Crystal & Space group & Theory & Result \\
\hline
Na2AgSb & Cmcm, #63 & hybrid DFT (HSE06) & computed E_g 1.06 eV \\
InAs3O9 & Cc, #9 & DFT (r2SCAN) & ∂E_g/∂p 39.6 meV/GPa; computed slope of E_g versus the natural logarithm of volume -1.56 eV; computed slope of the minimum direct gap vs. ln(V/V_0) -1.56 eV; bulk modulus 39.5 GPa \\